Calculated properties

With MS2, we obtain for ordered Ga₀.₅Al₀.₅P₀.₅As₀.₅ [#160] a directional harmonic mean hole mass ⟨1/mh*⟩⁻¹ of 0.267 m0.
With vdW-DF-cx, we obtain for CrTaTe₄ [#10] (collinear AFM, moments changing sign from one (001) plane to the next) (remark: doubtful: it includes the strain energy of another functional's geometry) an E − E(FM start) of -2.45 meV per Cr atom.